Simulation summary

Formula & Symmetry & Case & Functional & Result \\
\hline
tetragonal K₂SbNbS₆ & P4/m, No. 83 & at a pressure of 6 GPa & GGA-PBEsol & DOS within ~0.2 eV of E_F 0.428 states/eV per atom \\
TiVO4 & I-4m2 & - & r²SCAN & DOS within ~0.2 eV of E_F 0.504 states/eV per atom; spin polarization near the Fermi level 99.91 %; maximum local spin moment 1.032 Bohr magnetons \\